DFT results

DFT-LDA gives Mo5B6 (Cmmm) a theoretical electronic band gap of 0.0 eV. optB88-vdW predicts that GaFeO3 (R32) (+2.4% biaxial strain in the (11-20) plane) (remark: not the ground state) has a theoretical electronic band gap of 0.0 eV. Experimentally, unstrained GaFeO3 (Pna21) has a band gap of 2.3 eV (approximate value). GGA-PBE predicts that WCrN<sub>2</sub> (P3m1) has a ρ of 9.740 g cm⁻³, a mean nearest-neighbour (NN) spacing of 1.900 Å, a cell length a of 3.008 Å, a lattice constant c of 5.742 Å and an average Cr-site bond length (4 nearest neighbors) of 1.861 Å. PBE+D3(BJ) predicts that HgBiO<sub>2</sub> (P4mm) has a DOS near E<sub>F</sub> (about ±0.2 eV) of 1.010 states/eV per atom and an average Fermi velocity of 1.577 10⁵ m/s.